trigonal AlNiCu in P3m1, No. 156 was studied in EAM (force field) (remark: doubtful: it relaxed to a cell whose proportions differ from the given one's by over 8%), where its C44 equals 20.79 GPa, its ν (Hill average) equals 0.336, its speed of sound (longitudinal, polycrystalline) equals 3.980 km/s, its aggregate shear-wave velocity VS equals 1.978 km/s and its elastic Debye temperature θD equals 280.3 K.

rhombohedral Zr2CN in R-3m, No. 166 (+1.5% biaxial strain in (0001), no Poisson relaxation) was studied in SevenNet-0 (machine-learned potential), where its strain energy equals 9.356 meV atom⁻¹ and its half-trace of the in-plane stress tensor (compression negative) equals 7.594 GPa.

tetragonal ScPbSe2I in I-4m2, No. 119 was studied in DFT (LDA), where its enthalpy of formation equals -1.02 eV per atom.

Within DFT-PBEsol, TiO2(B) in C2/m is found to have an electron effective mass of 1.99 m_0. As measured, TiO2 (anatase, I41/amd) has an electron mass of 1 m_e (single crystal).

Within DFT-PBEsol, trigonal In5GaP6 in P31m, No. 157 is found to have an aggregate shear-wave velocity VS of 2.701 km/s and an elastic Debye temperature θD of 309.2 K.

Within DFT-PBE, tetragonal Hf2Ta5C7 in I4/mmm, No. 139 is found to have an atomic volume of 11.6 Å^3/atom.

trigonal AgSbSeTe in P3m1, No. 156 was studied in SevenNet-l3i5 (machine-learned potential), where its bulk elastic modulus equals 54 GPa.

Within DFT-PBEsol, rhombohedral Ni3Cu3Sn2 in R-3m, No. 166 (P = 10 GPa) is found to have a density of states N(E) averaged over approximately EF ± 0.2 eV of 0.439 states/eV per atom.